DFT results

Calculations on monoclinic Hf0.75Zr0.25O2 (P21/c) with uncompensated O vacancies on 4.69% of O sites (cell and ions relaxed to zero stress, single Hf24Zr8O61 SQS cell) with r2SCAN+rVV10 (remark: not checked against measurements) yield a mean static dielectric constant at fixed strain of 18.2, a direction-averaged optical permittivity of 5.32, a lowest principal static dielectric constant at constant strain of 14.9, an intermediate principal static dielectric constant at constant strain of 19.0 and a maximum principal value of the clamped static dielectric tensor (constant strain) of 20.8.